crystal & symmetry & case & functional & remark & electron affinity [eV] & measured \\
\hline
GeSnSSe & R3m & (11-20) surface, 8.0 Å film & r²SCAN & - & 3.83 & - \\
BiSbSeTe₂ & Pm, #6 & 2D sheet, 2 layers thick & HSE06@PBE & doubtful & 4.79 & - \\
(11-20) Ga₂InAs₃ surface & P3m1, #156 & 6.3 Å thick layer & GGA-PBE & - & 4.55 & - \\
InGa2Sb3 & I-4m2 & (100) surface, 6.6 Å film & r²SCAN & - & 4.50 & - \\
anatase (TiO₂) & - & (110) face, 4.0 Å thick layer & GGA-PBE & - & 4.17 & TiO2 (anatase, I41/amd): electron affinity 3.9 eV \\
Sc₂F₃Br₃ & R3, #146 & 2D sheet, 3 layers thick & LDA & doubtful & 3.70 & - \\
(100) PdLaKO₃ surface & C2/m, #12 & 19.6 Å thick layer & GGA-PBE & - & 2.60 & - \\
HfO2 & P42/nmc & (100) surface, 21.6 Å film & PW91 & - & 2.25 & HfO2 (phase not stated): electron affinity 2.5 eV \\
BiSbSe2Te & - & sheet & GGA-PBE & - & 4.66 & - \\
(10-10) 4H-ZnS surface & - & 6.7 Å thick layer & GGA-PBE & - & 3.82 & ZnS (cubic, F-43m): electron affinity 3.9 eV (298 K) \\
(11-20) ordered Sc₀.₅Ga₀.₅N surface & P3m1, #156 & 10.2 Å thick layer & GGA-PBE & - & 2.49 & - \\
(11-20) CuPt-ordered GaP₀.₅As₀.₅ surface & R3m, #160 & 8.0 Å thick layer & GGA-PBE & - & 3.97 & - \\
(110) MgCaGe surface & F-43m, #216 & 4.8 Å thick layer & r²SCAN & - & 2.49 & - \\
quartz (SiO₂) & P3₂21, #154 & (0001) face, 7.3 Å thick layer & WC & - & 4.87 & SiO2 (amorphous): electron affinity 0.9 eV (300 K, approximate) \\
(100) ordered ZnS₀.₈Te₀.₂ surface & I-4m2, #119 & 7.8 Å thick layer & r²SCAN & - & 3.38 & - \\
(010) Bi₂Pb₂Te₅ surface & Cm, #8 & 6.3 Å thick layer & GGA-PBEsol & - & 3.64 & - \\